bixbyite O<sub>3</sub>Y<sub>2</sub>, defect pair of an aluminum substitutional on yttrium and an oxygen-site vacancy (Al<sub>Y</sub>–V<sub>O</sub>), charge -1, spin 1/2, on the Y site with 6 O at a mean 2.28 Å, about C1 symmetry, nucleus: Y with 5 O at 2.15 to 2.37 Å, 3.62 Å from the atom with the most spin by PBEsol on HSE06 geometries (remark: hardly checked against measurements for such a metal; the orbital term is left out, and may be large; the isotropic part lacks core polarization) => isotropic HFCC of ⁸⁹Y -24.5 MHz, Y-89 axial HFCC b (A∥ = a<sub>iso</sub> + 2b) -2.73 MHz